{"formula": "amorphous MoO3 with 4.1 OH per nm² (a model of molybdenum's native oxide)", "case": "reaction O-H* + hexyne → O-(hexyne·H)* (hexyne = 3-hexyne), 1.46 nm² cell", "xc": "HSE06-D3(BJ)//r2SCAN+rVV10", "remark": "r2SCAN+rVV10 missed its lab check on barriers; one patch of a glass that a learned potential made", "ETS − EIS, with the adsorbed state as initial state (IS) [eV]": 0.90, "apparent barrier (transition state vs. separated reactants) [eV]": 0.22}